First-principles data

Compound, Symmetry, System, Method, Result
tetragonal Y2CoNi4Ge3, P-4m2, "substitutional Al on the Ge site (Al_{Ge}) (5-fold site), 1 in 9", r2SCAN, DOS near E_F (about ±0.4 eV) 0.607 states/eV per atom; spin polarization near the Fermi level -16.49 %; total magnetic moment per cell 8.879 μB; highest spin moment of any atom 1.979 μB
hexagonal Cu12InGaSn2, P-6m2, -, LDA, DOS near E_F (about ±0.4 eV) 0.291 states/eV per atom